compound	symmetry	method	average net Bader charge per La atom [e]	average net Bader charge per Cu atom [e]	average net Bader charge per Au atom [e]
Au11CuLa	C2/m, monoclinic	DFT-r2SCAN	1.83	0.37	-0.20